Calculated properties

Al1 Pt1 Ti1 W5 (space group #25); DFT-PBEsol; speed of sound (shear waves, polycrystal) 2.650 km/s; θD from the mean sound velocity 355.2 K
B1 Ca1 Ga1 O6 Sn1 (space group #146); HISS; speed of sound (shear waves, polycrystal) 3.429 km/s; θD from the mean sound velocity 499.4 K
Au1 C2 Co2 La4 Pd1 (space group #139); DFT-HSE06; speed of sound (shear waves, polycrystal) 2.201 km/s; θD from the mean sound velocity 268.3 K
Ge4 Mo4 Ti1 Zr3 (space group #6); PET-OMat-S (machine-learned potential); speed of sound (shear waves, polycrystal) 3.412 km/s; θD from the mean sound velocity 437.2 K